Simulation summary

With r2SCAN, we obtain for AlGaIn2N4 (space group P-42m, #111) (ε_biax = -3% in the (001) plane) a lattice constant a of 4.551 Å, a lattice constant c of 4.921 Å, a density of 6.231 g/cm³, a mean distance to the nearest neighbour of 1.962 Å, a shortest distance from Al to its first shell of neighbours of 1.895 Å and a longest distance from Al to its first shell of neighbours of 1.895 Å.
Experiment gives Bi2Se2Te (skippenite, R-3m) at ambient pressure a = 4.183, c = 29.12 Å. Experiment gives Bi2Se2Te (tetradymite structure, R-3m) at ambient pressure a density of 7.94 g/cm³ (from X-ray cell). With r2SCAN+D3(BJ), we obtain for skippenite (Bi2Se2Te) (space group R-3m, #166) (under an applied pressure of 6 GPa) a lattice constant a of 4.115 Å, a lattice constant c of 28.05 Å, a density of 8.520 g/cm³, a mean distance to the nearest neighbour of 2.886 Å, a shortest distance from Se to its first shell of neighbours of 2.820 Å and a longest distance from Se to its first shell of neighbours of 2.820 Å.